Q: What does r2SCAN+rVV10 give for a free-standing Hf₀.₅Zr₀.₅O₂ slab (parent phase: tetragonal P42/nmc, orientation: (100), cation layers: 8) (layered order with alternate Hf and Zr planes, 3.6 × 3.6 × 5.2 Å reference cell for indices, 2×1 in-plane repeat, no surface passivation) (remark: not checked against measurements; it may have no barrier to the lower form; only metastable)?
A: The avg. cation Bader charge, cation layer no. 1 from higher-vacuum-level surface is 2.57 e, the avg. cation Bader charge, cation layer no. 2 from higher-vacuum-level surface is 2.65 e, the avg. cation Bader charge, cation layer no. 3 from higher-vacuum-level surface is 2.67 e, the avg. cation Bader charge, cation layer no. 4 from higher-vacuum-level surface is 2.68 e, the avg. cation Bader charge, cation layer no. 5 from higher-vacuum-level surface is 2.68 e and the avg. cation Bader charge, cation layer no. 6 from higher-vacuum-level surface is 2.68 e.

Task: estimate the transition-state theory on optB88-vdW//r2SCAN+rVV10 result for the reaction N-H* + Hf(NEtMe)4 → N-Hf(NEtMe)3* + HNEtMe (Hf(NEtMe)4 = tetrakis(ethylmethylamido)hafnium) on non-crystalline Si₃N₄ with 4.3 surface NH₂ and 4.3 surface NH per square nanometer (2.33 nm² surface unit cell, gas-phase pressure of 10 Pa) (remark: r2SCAN+rVV10 missed its lab check on sticking probabilities; its edge-sharing tetrahedra may be unusually reactive; one patch of a glass that a learned potential made; the slab has a lower form).
Answer: Arrhenius activation energy for reaction from the adsorbed state (250 °C) 0.33 eV, log10[k(250 °C)/s⁻¹] for the adsorbed precursor state reacting 9.4, log10 of the rate constant of the reverse reaction in s⁻¹ at 250 °C 9.3 and log10 γ (γ = reaction probability per collision) at 250 °C -0.3